An O atom (bonded to 2 In and 1 Ga; 2.63 Å from the defect) at interstitial H (charge -1; as H on metal; nearest metals Zn at 1.6 Å, In at 1.8 Å, In at 3.4 Å, In at 3.4 Å and Zn at 3.4 Å) in amorphous InGaZnO4 (cooled at 3 K/ps) was studied in r2SCAN (remark: such values missed their lab check; a learned potential made the glass; usually not the lowest form at this charge; includes a lasting rearrangement of the glass), where its quadrupole coupling C_Q of ¹⁷O equals 4.76 MHz and its field-gradient asymmetry η equals 0.20.